Simulation summary

Li2 O3 V1(101̄) surface in #12 | DFT (r2SCAN) | γ_surf 0.7 J/m²
B3 Be1 O2 Sc4(112̄8) surface in #187 | DFT (r2SCAN) | γ_surf 1.9 J/m²
rhombohedral molybdenum disulfide(112̄0) surface | r2SCAN+D4 | γ_surf 2.1 J/m²
Al12 Ga12 Os7(211) surface in #200 | DFT (r2SCAN) (remark: perhaps lowered by a distortion) | γ_surf 1.4 J/m²
As1 Cd1 Sb1(121) surface in #24 | DFT (r2SCAN) | γ_surf 0.5 J/m²
LiFe2GaRh2O8 in P212121, (010) surface | r2SCAN+U (remark: may be polar) | γ_surf 1.6 J/m²
O7 Rb6 Sn2(111̄) surface in #4 | DFT (r2SCAN) (remark: may be polar) | γ_surf 0.5 J/m²
Mg10 N1(150) surface in #12 | DFT (r2SCAN) | γ_surf 0.7 J/m²
LaRu3C in Pm-3m, (210) surface | r2SCAN+rVV10 | γ_surf 2.1 J/m²
Mg4SiAs in Cmmm, (100) surface | DFT (r2SCAN) (remark: perhaps lowered by a distortion) | γ_surf 0.5 J/m²
beryllium polonide(213̄0) surface in #186 | DFT (r2SCAN) | γ_surf 0.3 J/m²
niobium monohydride(011̄2) surface in #166 | r2SCAN+D4 | γ_surf 1.6 J/m²
(NH4)4NbW3O12 in I-4m2, (001) surface | DFT (r2SCAN) | γ_surf 0.8 J/m²
barium iodide(111) surface in #205 | DFT (r2SCAN) | γ_surf 0.2 J/m²
Ba1 O6 Te1 Ti1(010) surface in #26 | r2SCAN+rVV10 | γ_surf 1.0 J/m²
Ho1 Mg1 Sc1(013) surface in #62 | DFT (PBEsol) | γ_surf 1.1 J/m²